Simulation summary

PBE+D3(BJ) gives a sheet of AlVSe2S2 (space group Pm) (2 layers) (remark: doubtful) a density of states N(E) averaged over approximately E_F ± 0.2 eV of 0.384 states/eV per atom and a spin polarization ratio near the Fermi energy of 41.77 %.

HSE06@PBE predicts that a two-dimensional (2D) nanosheet of SbGaSe₂S has a theoretical energy gap of 1.07 eV.

PBEsol+D3 gives CaBe₂Ge₂ (space group P4/nmm, No. 129) a density of states N(E) averaged over approximately E_F ± 0.2 eV of 0.140 states/eV per atom.

TPSS predicts that Al₂Cu (space group P3̄m1, No. 164) (remark: doubtful) has a density of states N(E) averaged over approximately E_F ± 0.4 eV of 0.256 states/eV per atom.

DFT-PBEsol predicts that the point defect Pd_Ni in rammelsbergite (NiAs₂) (space group Pnnm, No. 58) (substitution level 1/8) has a density of states N(E) averaged over approximately E_F ± 0.4 eV of 0.368 states/eV per atom.

PBE+D3(BJ) gives the (112̄0) facet of SnSiGe₂ (space group R3m, No. 160) (8.2 Å layer with hydrogen surface passivation) an electron affinity χ of 3.31 eV.

DFT-PBE gives MnSe (space group R3̄m, No. 166) a length of lattice vector a of 3.823 angstrom and a unit-cell parameter c of 9.314 angstrom.

DFT-PBE predicts that the (101̄0) facet of LiGaGe-type LiZnSb (15.5 Å thick) has an average nearest-neighbor distance of 2.675 angstrom, a distance between the top and bottom atomic planes of the slab of 14.48 angstrom and a smallest interatomic separation of 2.527 angstrom.

DFT-r2SCAN predicts that the (100) facet of Ga₃Al₂AsSb₄ (space group Imm2, No. 44) (6.4 Å thick) has a surface energy per unit area of 0.64 J/m2.

revPBE gives a (001) surface slab of Rh₂Al₉ (~9 Å thick) a work function of 4.31 eV.

DFT-PBEsol gives the (110) facet of PtPdZn₂ (space group Pmmm, No. 47) (6.6 Å thick) an average nearest-neighbor distance of 2.580 angstrom, a distance between the top and bottom atomic planes of the slab of 4.549 angstrom and a smallest interatomic separation of 2.527 angstrom.

HSE06@PBE gives the (010) facet of GeSiO₄ (space group P2₁/c, No. 14) (8.7 Å thick) a VBM depth below vacuum of 9.80 eV.

MACE-MPA-0 (machine-learned potential) gives the point defect B_Si (site 3 of 4) in SiC (space group Cm, No. 8) (substitution level 1/16) a substitution energy of 0.85 eV.

SCAN predicts that the point defect Sc_Hf in HfC (space group I4/mmm, No. 139) (25% Sc-doped, under +0.5% (001) epitaxial strain) has a density of states N(E) averaged over approximately E_F ± 0.4 eV of 0.260 states/eV per atom.

SevenNet-0+D3(BJ) (machine-learned potential) predicts that the (112̄0) facet of CuPt-ordered Ga₂PAs (space group R3m, No. 160) (7.8 Å thick) has a surface energy per unit area of 0.89 J/m2.

PET-OMat-S (machine-learned potential) predicts that Si3Ge5 (space group P-43m) has an atomic volume of 22.4 A^3/atom.

SevenNet-0 (machine-learned potential) predicts that the neutral point defect Y_Sc in YSc₂Ga₂N₅ (space group R3̄m, No. 166) (30-atom supercell, referenced to the pure elements) has a formation energy of 0.80 eV.

r2SCAN+SOC gives the neutral point defect v_Mo in WMoN₂ (space group P3m1, No. 156) (36-atom simulation cell) a density of states N(E) averaged over approximately E_F ± 0.4 eV of 0.490 states/eV per atom.

DFT-PBE gives CoPtNi (space group P4/nmm, No. 129) a density of states N(E) averaged over approximately E_F ± 0.2 eV of 1.197 states/eV per atom, a spin polarization ratio near the Fermi energy of -67.02 % and a maximum site-projected spin moment of 1.773 μB.

DFT-PBE gives the (0001) facet of Li₃Ga₂ (space group R3̄m, No. 166) (4.6 Å thick) a work function of 2.79 eV.

DFT-PBE predicts that the neutral point defect v_Al in MgZnAl₄O₈ (space group F4̄3m, No. 216) (28-atom simulation cell) has a total spin magnetic moment of the cell of 3 μB and a maximum site-projected spin moment of 0.389 μB.

DFT-r2SCAN gives the point defect N_C in Si₂CGe (space group P3m1, No. 156) (substitution level 1/9) a density of states N(E) averaged over approximately E_F ± 0.4 eV of 0.186 states/eV per atom.

DFT-PBEsol predicts that the (0001) surface of BaPb3 (space group R-3m) (14.3 Å film) has a surface energy per unit area of 0.43 J/m2.

HSE06@PBE predicts that CdSb-type ZnAs has a theoretical min. direct gap of 1.192 eV.

rev-vdW-DF2 gives a two-dimensional (2D) nanosheet of PbBr₂ (space group R3̄m, No. 166) (layer number N = 1) an electron affinity χ of 4.41 eV.

DFT-r2SCAN predicts that the (110) facet of PtNiZn₂ (space group Pmmm, No. 47) (4.3 Å thick) has a theoretical energy gap of 0.00 eV.

WC gives the neutral point defect v_Sc in ScBiAl₂O₆ (space group R3, No. 146) (40-atom supercell, referenced to the pure elements) (remark: doubtful: it includes the strain energy of another functional's geometry) a formation energy of 10.81 eV.

DFT-PBEsol predicts that the (100) facet of B₂Te₅ (space group I4/m, No. 87) (7.6 Å thick) has a theoretical energy gap of 0.68 eV.

Experimentally, KTa0.5Nb0.5O3 (alloy) has a band gap of 3.6 eV. DFT-PBE predicts that K₂TaNbO₆ (space group Pmm2, No. 25) has a theoretical width of the largest electronic gap close to E_F of 1.809 eV and a theoretical occupied-unoccupied gap of 1.809 eV.

DFT-PBE predicts that the point defect O_N in CaGaN (space group P4/nmm, No. 129) (substitution level 1/8) (remark: doubtful: it includes the strain energy of another functional's geometry) has a substitution energy of -3.58 eV.

PET-OMAD-S (machine-learned potential) gives the (100) surface of RuCuAl4 (space group I422) (9.0 Å film) a surface energy per unit area of 1.82 J/m2.

PBE+D3(BJ) predicts that a two-dimensional (2D) nanosheet of hexagonal GaTe (space group P6₃/mmc, No. 194) (layer number N = 1) has an electron affinity χ of 3.79 eV.